rhombohedral KO$_3$I(11$\bar{2}$0) slab in R3m, rhombohedral, 6.2 Å film by DFT-r2SCAN → surface formation energy 0.2 J/m²
orthorhombic MgVO$_3$ in Cmcm, orthorhombic, Mo substituting for Mg (Mo$_{Mg}$), 16.7% Mo by vdW-DF → net magnetic moment of the simulation cell (spin only) 8 Bohr magnetons, largest single-site spin moment (m$_{max}$) 1.869 Bohr magnetons
CuInSn, (101) film, about 11 Å thick ({111} on the underlying cubic axes), with Au for the outermost In by DFT-HSE06 (remark: doubtful) → workfunction 4.5 eV
monoclinic CdIn$_4$Sb$_4$S in Cm, monoclinic, Ge substituting for Sb (Ge$_{Sb}$) (site 4 of 4), 1 in 12 by TPSS (remark: doubtful: it includes the strain energy of another functional's geometry) → substitution energy E$_{sub}$ 0.9 eV